Computed values

## ordered CdS0.75Te0.25 (Amm2, No. 38)
PET-MAD-S 1.6 (machine-learned potential) results
remark: without LO-TO splitting
highest optical phonon frequency at Γ: 279 cm^-1

## In2ZrF6 (P-3m1, No. 164)
rVV10 results
formation energy: -2.96 eV/atom